trigonal AgZnInF6 (P-31c) | DFT (r2SCAN) | electronic permittivity: 2.42 | ionic permittivity: 4.05 | refractive index: 1.56 | birefringence: 0.043 | reflectance below the gap: 0.047 | electronic polarisability: 10.1 Å³ per formula unit
hexagonal rubidium manganese tribromide (RbMnBr3) (P63/mmc) | r²SCAN+U+rVV10 and HSE06 | electronic permittivity: 3.18 | ionic permittivity: 6.46 | refractive index: 1.78 | birefringence: 0.049 | reflectance below the gap: 0.079 | electronic polarisability: 15.4 Å³ per formula unit
orthorhombic Ca2AlF7 (Pnma) | DFT (r2SCAN) | electronic permittivity: 2.06 | ionic permittivity: 4.52 | refractive index: 1.44 | birefringence: 0.018 | reflectance below the gap: 0.032 | electronic polarisability: 7.96 Å³ per formula unit
rhombohedral PrAlH6 (R-3m) | hybrid DFT (HSE06) | electronic permittivity: 5.74 | refractive index: 2.40 | birefringence: 0.033 | reflectance below the gap: 0.169 | electronic polarisability: 11.0 Å³ per formula unit
monoclinic TbMoO4F (P21/c) | DFT (r2SCAN) | electronic permittivity: 3.49 | ionic permittivity: 6.34 | refractive index: 1.87 | birefringence: 0.048 | reflectance below the gap: 0.092 | electronic polarisability: 10.7 Å³ per formula unit
AgTaO3 (R3c) | DFT (r2SCAN) | electronic permittivity: 5.91 | refractive index: 2.43 | birefringence: 0.008 | reflectance below the gap: 0.174 | electronic polarisability: 8.98 Å³ per formula unit | highest polar longitudinal frequency: 770 cm-1
tetragonal HgCdTe2 (P-4m2) | hybrid DFT (HSE06) | electronic permittivity: 9.17 | refractive index: 3.03 | birefringence: 0.025 | reflectance below the gap: 0.253 | electronic polarisability: 24.2 Å³ per formula unit
SrMn(BO3)2 (R-3) | hybrid DFT (HSE06) | electronic permittivity: 3.92 | refractive index: 1.98 | birefringence: 0.311 | reflectance below the gap: 0.108 | electronic polarisability: 12.8 Å³ per formula unit
monoclinic CaLaMnCrO6 (Pc) | hybrid DFT (HSE06) | electronic permittivity: 5.50 | refractive index: 2.34 | birefringence: 0.008 | reflectance below the gap: 0.162 | electronic polarisability: 15.9 Å³ per formula unit
rhombohedral ScSbSe3 (R3m) | hybrid DFT (HSE06) | electronic permittivity: 11.4 | refractive index: 3.38 | birefringence: 0.687 | reflectance below the gap: 0.295 | electronic polarisability: 23.6 Å³ per formula unit
Tl4SiS4 (Cc) | r²SCAN and r²SCAN+rVV10 | electronic permittivity: 7.24 | ionic permittivity: 19.4 | refractive index: 2.69 | birefringence: 0.128 | reflectance below the gap: 0.210 | electronic polarisability: 39.1 Å³ per formula unit
tetragonal KCdAs (P4/nmm) | hybrid DFT (HSE06) | electronic permittivity: 8.17 | refractive index: 2.86 | birefringence: 0.625 | reflectance below the gap: 0.232 | electronic polarisability: 13.6 Å³ per formula unit